[r2SCAN] substitutional Sb on Si sites at the CoSi(001)/TiN(111) interface (B20 CoSi, N-terminated TiN), substituting for Si 1.7 Å from the interface plane, one solute atom per 1.15 nm², matched at 6:15 surface cells, rotated by 0°, TiN strained by 1.5% and -2.4% (remark: not checked against measurements; an idealized interface, with no sites tried inside the TiN; r2SCAN probably overstates its magnetism; may not be fully relaxed; the host has moments that may be an artifact; the interface was relaxed in a higher electronic state): segregation energy from substitutional solution in the CoSi bulk (negative when the solute is bound) = -1.04 eV